Calculated properties

Within hybrid DFT (HSE06), As at the N position (As<sub>N</sub>) (site 4 of 4) in Nb<sub>4</sub>W<sub>3</sub>C<sub>3</sub>N<sub>4</sub> [P3m1] (with 8.33% arsenic) is found to have a mean density of states in a window of roughly ±0.4 eV centred on E<sub>F</sub> of 0.151 states/eV per atom.
A neutral Ca vacancy (V<sub>Ca</sub>) in intermetallic CaMg<sub>4</sub>Rh [Pmma] (supercell of 48 atoms) was studied in DFT (PBEsol), where its mean density of states in a window of roughly ±0.4 eV centred on E<sub>F</sub> equals 0.534 states/eV per atom.
As at the Ge position (As<sub>Ge</sub>) (3-fold site) in Ge<sub>2</sub>SbSe<sub>3</sub> [P-1] (1 out of 12) was studied in HSEsol, where its mean density of states in a window of roughly ±0.4 eV centred on E<sub>F</sub> equals 0.166 states/eV per atom.
Within SOGGA, a neutral Te vacancy (site 3 of 8) in HfZr2PtTe8 [P3m1] (36-atom cell) is found to have a mean density of states in a window of roughly ±0.4 eV centred on E<sub>F</sub> of 0.419 states/eV per atom.
Within DFT (PBEsol), a neutral Pt-on-Zn antisite (next to 8 La) in La6PtZn5 [C2/m] (36-atom cell) is found to have a mean density of states in a window of roughly ±0.4 eV centred on E<sub>F</sub> of 0.833 states/eV per atom.
A neutral Al antisite on the Hf site (Al<sub>Hf</sub>) in intermetallic Hf<sub>3</sub>Au<sub>2</sub>CuAl<sub>3</sub> [P31m] (supercell of 27 atoms) was studied in HSE12, where its mean density of states in a window of roughly ±0.4 eV centred on E<sub>F</sub> equals 0.249 states/eV per atom.
Within r2SCAN+SOC, a neutral Ge antisite on the Se site (Ge<sub>Se</sub>) in La<sub>5</sub>GeSe<sub>4</sub> [I4/m] (supercell of 30 atoms) is found to have a mean density of states in a window of roughly ±0.4 eV centred on E<sub>F</sub> of 0.417 states/eV per atom.
Zr at the Hf position (Zr<sub>Hf</sub>) in scandium hafnium nitride (Sc<sub>4</sub>HfN<sub>4</sub>) [I4/m] (1 out of 4) was studied in DFT (PBEsol), where its mean density of states in a window of roughly ±0.4 eV centred on E<sub>F</sub> equals 0.321 states/eV per atom.